Calculated properties

Formula & Case & Theory & Remark & Result \\
\hline
gaseous OF & name: oxygen monofluoride & ωB97M-V without VV10//ωB97X-D3(BJ) & not checked against measurements & mean static electronic polarizability 1.41 Å³ \\
solid Ga(C9H11F6N2O)(Me)2 (C9H11F6N2O has SMILES CN(C)CCN=C(C=C([O-])C(F)(F)F)C(F)(F)F) & molecular crystal, space group P21/c, 4 formula units per primitive cell, hypothetical packing copied from the In analogue, an ordered model of a disordered crystal & rev-vdW-DF2 & this method missed its lab check on differences between like compounds; probably too high, as the crystal has no thermal expansion or disorder & sublimation entropy at 298 K and 1 bar 231 J/(mol K) \\
transition state of the gas-phase reaction Ru(chd)(CO)2 + SiH3OH → RuH(OSiH3)(chd)(CO)2 & singlet path; second reactant: a molecular model of a lone silanol, in its smallest model; surface modeled: silica; chd: 1,3-cyclohexadiene & ωB97X-D3(BJ) & - & H-O distance (breaking bond) 1.50 Å; H-O Mayer bond order (breaking bond) 0.21; Ru-H distance (forming bond) 1.60 Å; Ru-H Mayer bond order (forming bond) 0.61; Ru-O distance (forming bond) 2.16 Å; Ru-O Mayer bond order (forming bond) 0.46 \\
Ge-doped polar orthorhombic ZrO₂ (Pca2₁) with Ge on 6.25% of cation sites & (111) film at +2% biaxial strain, one quasi-random Zr30Ge2O64 cell, uniform polarization reversal with the polar and spacer layers swapping roles & DFT (LDA) & not checked against measurements; the polar phase is strongly distorted & switching barrier 8.1 meV per formula unit; energy of the reversed state relative to the start, with the dopants left in place 0.0 meV per formula unit; spontaneous polarization (half the charge switched along c) 40.4 μC/cm² \\